Simulation summary

monoclinic Sn2HgSeTe2 (C2, no. 5) / HSE06 / electronic density of states near the Fermi level (within about 0.4 eV) 0.321 states/eV per atom
Ta7GeCo4 (Immm), close pair / r2SCAN+SOC (remark: doubtful: the average over energy may be far from the value at the Fermi level itself, and can even change the other way) / electronic density of states near the Fermi level (within about 0.4 eV) 0.811 states/eV per atom
half-Heusler MgNiSb (F-43m, no. 216) / LDA / electronic density of states near the Fermi level (within about 0.4 eV) 0.450 states/eV per atom
Ta2PdS6 (C2/m), Ge substituting for S (site 3 of 3), 1 in 18 / HSEsol / electronic density of states near the Fermi level (within about 0.4 eV) 0.186 states/eV per atom
B2 IrAl / AM05 / electronic density of states near the Fermi level (within about 0.4 eV) 0.362 states/eV per atom
W2Ir3Zn (P4/mmm), Li substituting for Zn, 1 in 4 / HSE06 / electronic density of states near the Fermi level (within about 0.4 eV) 0.378 states/eV per atom
tetragonal intermetallic WNi9Sn2 (P4/mmm, no. 123), Cd_Sn center, 1/8 substitution / r2SCAN+SOC / electronic density of states near the Fermi level (within about 0.4 eV) 0.703 states/eV per atom
rhombohedral intermetallic MgYSc2Cu4 (R-3m, no. 166) / r²SCAN / electronic density of states near the Fermi level (within about 0.4 eV) 0.610 states/eV per atom
orthorhombic gold zinc germanide Au4ZnGe (Fddd, no. 70) / HSE06 / electronic density of states near the Fermi level (within about 0.4 eV) 0.306 states/eV per atom
orthorhombic intermetallic Ti2NbRuAl4 (Pmmm, no. 47) / GGA-PBEsol / electronic density of states near the Fermi level (within about 0.4 eV) 0.642 states/eV per atom
trigonal Sn3Sb2Se6 (P-31m, no. 162), Al_Sn center (site 2 of 2), 1/9 substitution / r²SCAN (remark: doubtful) / electronic density of states near the Fermi level (within about 0.4 eV) 0.252 states/eV per atom
tetragonal Ni5GeSi (P4/mmm, no. 123), V_Ni^{0} center (11-fold site), 28-atom host supercell / r²SCAN / electronic density of states near the Fermi level (within about 0.4 eV) 0.441 states/eV per atom
TiBr2I (Ama2), neutral Ti-on-I antisite, 32-atom cell / optB88-vdW / electronic density of states near the Fermi level (within about 0.4 eV) 0.791 states/eV per atom / spin polarization near the Fermi level 23.11 % / maximum site-projected spin moment 0.574 Bohr magnetons
hexagonal intermetallic LaAg5 (P6/mmm, no. 191) / HSE06 / electronic density of states near the Fermi level (within about 0.4 eV) 0.498 states/eV per atom
rhombohedral magnesium boride MgB (R-3m, no. 166), V_B^{0} center, 52-atom host supercell / GGA-PBEsol / electronic density of states near the Fermi level (within about 0.4 eV) 0.206 states/eV per atom
orthorhombic titanium oxide Ti3O4 (Fmmm, no. 69) / v2-sregTM / electronic density of states near the Fermi level (within about 0.4 eV) 0.383 states/eV per atom